Computed values

crystal  space group  functional  remark  result  measured
AlB2-type NbB2  P6/mmm  DFT-PBEsol  -  density ρ 6.971 g/cc; mean nearest-neighbour (NN) spacing 2.001 Å; a-axis lattice constant 3.096 Å; unit-cell edge length c 3.286 Å; average distance from the Nb site to its 12 nearest neighbors 2.428 Å  density = 7 g/cm³ (ε, hexagonal, theoretical density from lattice), a = 3.086, c = 3.318 Å (AlB2 type)
TaInPb2O6  P4/mmm, No. 123  HLE17  doubtful  reciprocal of the direction-averaged inverse hole effective mass 0.866 m₀  -